Simulation summary

Ru(0001) (clean surface), C atom (in C5H4; bonded to H and 2 C, and to Ru of the surface; C-C 1.47 to 1.48 Å, C-surface Ru 2.10 Å; one of 2 alike) of the adsorbed product of the step C5H5* → C5H4* + H* (earlier: Cp is adsorbed alone), surface coverage 0.99 nm⁻² by RPBE ΔSCF on r2SCAN+rVV10 geometries (remark: its lab check passed, but had no case like this; the product may have lower forms) -> BE(C 1s) relative to the Fermi edge with single-line experimental calibration 283.69 eV
Rh(111) (clean surface), C atom (bonded to 2 H, O and C; one of 4 alike) of intact adsorbed Si(OEt)4, surface coverage 1.01 nm⁻² by r2SCAN ΔSCF on r2SCAN+rVV10 geometries (remark: its lab check passed, but had no case like this; the hole is probably overscreened in this small cell) -> BE(C 1s) relative to the Fermi edge with single-line experimental calibration 286.74 eV
TiN(111), with a full layer of O in the places of the next N, and H on one O in three, C atom (in C4H12N, which has no bond to the surface; bonded to 2 H, N and C) of reacted BuNH2 (turned into C4H12N (with H from the slab, with no bond to the surface)), coverage 1.08 per nm² by RPBE ΔSCF on r2SCAN+rVV10 geometries (remark: its lab check passed, but had no case like this; an idealized termination; other products may be lower; a charge-transfer final state, so the main line may lie higher) -> BE(C 1s) relative to the Fermi edge with single-line experimental calibration 287.90 eV
Ir(111) (clean surface), C atom (bonded to 3 H and Al, and to Ir of the surface) of intact adsorbed AlMeCl2, surface coverage 0.98 nm⁻² by RPBE ΔSCF on r2SCAN+rVV10 geometries (remark: its lab check passed, but had no case like this) -> BE(C 1s) relative to the Fermi edge with single-line experimental calibration 283.63 eV
amorphous SiO$_{2}$ with 4.1 OH groups/nm², C atom (in a molecule with no bond to the surface; bonded to H and 2 C) of intact adsorbed hexafluoroacetylacetone (enol), surface coverage 0.69 nm⁻² by r2SCAN ΔSCF on r2SCAN+rVV10 geometries (remark: its lab check passed, but had no case like this; one small patch, and a learned potential made the glass; the surface is metastable, as it has a lower form) -> C 1s BE (vs. E$_{vac}$ of the adsorbate-free surface, one-point calibration to experiment) 291.12 eV
amorphous HfO$_{2}$ with 6.7 OH groups/nm², C atom (bonded to N and 2 C; one of 2 alike) of intact adsorbed benzotriazole, surface coverage 0.84 nm⁻² by r2SCAN ΔSCF on r2SCAN+rVV10 geometries (remark: its lab check passed, but had no case like this; one small patch, and a learned potential made the glass) -> C 1s BE (vs. E$_{vac}$ of the adsorbate-free surface, one-point calibration to experiment) 290.64 eV
Si(100)-(2×1), with one OH and one H on each dimer, and every OH on the same side of the row, C atom (in a molecule with no bond to the surface; bonded to 3 H and N; one of 2 alike) of intact adsorbed SiMe3(NMe2), coverage 0.85 per nm² by PBEsol ΔSCF on r2SCAN+rVV10 geometries (remark: its lab check passed, but had no case like this) -> C 1s BE (vs. E$_{vac}$ of the adsorbate-free surface, one-point calibration to experiment) 290.30 eV
clean (0001) face of Al$_{2}$O$_{3}$ in the alpha phase, C atom (bonded to 3 H and C) of intact adsorbed EtSH, surface coverage 0.73 nm⁻² by r2SCAN ΔSCF on r2SCAN+rVV10 geometries (remark: its lab check passed, but had no case like this) -> C 1s BE (vs. E$_{vac}$ of the adsorbate-free surface, one-point calibration to experiment) 290.57 eV
bare a-InGaZnO$_{4}$, C atom (in C2H6N; bonded to 3 H and N; one of 2 alike) of the adsorbed product of the step Ta(NMe2)5 → Ta(NMe2)4* + NMe2*, surface coverage 0.86 nm⁻² by HSE06 ΔSCF on r2SCAN+rVV10 geometries (remark: its lab check passed, but had no case like this; one small patch, and a learned potential made the glass; the product may have lower forms) -> C 1s BE (vs. E$_{vac}$ of the adsorbate-free surface, one-point calibration to experiment) 291.13 eV
Mo(110) (clean surface), C atom (bonded to 2 H, O and C; one of 4 alike) of intact adsorbed Si(OEt)4, surface coverage 0.89 nm⁻² by r2SCAN ΔSCF on r2SCAN+rVV10 geometries (remark: its lab check passed, but had no case like this; partly dissociated, with a bond stretched by over 18%) -> BE(C 1s) relative to the Fermi edge with single-line experimental calibration 286.45 eV
W(110) (clean surface), C atom (bonded to 3 H and N; one of 3 alike) of intact adsorbed NMe3, surface coverage 0.88 nm⁻² by RPBE ΔSCF on r2SCAN+rVV10 geometries (remark: its lab check passed, but had no case like this) -> BE(C 1s) relative to the Fermi edge with single-line experimental calibration 285.67 eV